Computed values

| crystal | space group | system | functional | remark | RPBE energy barrier for dissociative chemisorption of H2S(g) [eV] |
|---|---|---|---|---|---|
| ZrAl3-type InPd3 | I4/mmm | (1 1 4) surface plane | RPBE | on (114), with the saddle 0.12 eV below the gas | 0.00 |
| InPd7 | I4/mmm | (1 1 4) surface plane | RPBE | on (114) | 0.00 |
| GaPd2Y | Pnma | (1 0 1) surface plane | RPBE | on (101), with the saddle 0.50 eV below the gas | 0.00 |
| InNiPr | P-62m | (11-21) surface plane | RPBE | on the PrNi side of (11−21), with the saddle 0.30 eV below the gas | 0.00 |